formula & system & method & remark & l = 0 component of the spin population in the atom's PAW augmentation sphere [electrons] & p-orbital spin population in the atom's PAW sphere [electrons] & local d spin magnetization in the PAW sphere [electrons] \\
\hline
amorphous In-Ga-Zn oxide (In:Ga:Zn = 1:4:1) & In atom (neighbours O at 2.12, 2.13, 2.18, 2.19, 2.25 and 2.43 Å; nearest metal Ga at 3.33 Å; 4.85 Å from the defect) at an O vacancy holding one H (charge 0; as H on metal; the missing O was bonded to 3 Ga and 1 Zn; nearest metals Ga at 1.7 Å, Ga at 1.9 Å, Ga at 2.5 Å, Zn at 2.7 Å and Ga at 3.6 Å) & r2SCAN & a learned potential made the glass; it may ionize in a larger cell; this form is never the stable one in HSE06 & 0.008 & 0.003 & 0.001 \\
amorphous 1:1:4 indium-gallium-zinc oxide & Zn atom (neighbours O at 1.91, 1.92, 2.06 and 2.06 Å; nearest metal Ga at 2.86 Å; 6.32 Å from the defect) at an O vacancy holding one H (charge 0; as H on metal; the missing O was bonded to 2 Ga and 2 Zn; nearest metals Ga at 1.8 Å, Zn at 1.8 Å, Zn at 2.5 Å, Ga at 2.6 Å and Zn at 3.3 Å) & HSE06 on r2SCAN geometries & a learned potential made the glass; it may ionize in a larger cell; this form is never the stable one in HSE06 & 0.003 & 0.002 & 0.000 \\